Simulation summary

[r2SCAN+rVV10 with HSE06 band edges] hexagonal BN, point defect Sb_B (remark: a charge may not be stable; an unsure finite-size correction; the host's gap may be too narrow): (+/2+) defect level above the top of the valence band = 0.17 eV, (+/2+) defect level below the bottom of the conduction band = 5.35 eV
[r2SCAN-D4//rev-vdW-DF2] solid Ni(C6H14PSe2)2 (C6H14PSe2 has SMILES CC(C)P(=[Se])([Se-])C(C)C), molecular crystal, space group P21/c, 2 formula units per primitive cell (remark: the same calculation in rev-vdW-DF2 missed its lab check on differences between like compounds; melting and decomposition are ignored; this method overstates metal-organics' vapor pressures, on average over tenfold; a very soft mode may overstate the entropy and pressure): common logarithm of the equilibrium vapor pressure in Pa at 25 °C = -7.4, common logarithm of the equilibrium vapor pressure in Pa at 200 °C = 2.3, common logarithm of the equilibrium vapor pressure in Pa at 250 °C = 3.9, common logarithm of the equilibrium vapor pressure in Pa at 300 °C = 5.2, subl. temp. (VP = 1 mmHg) = 467 K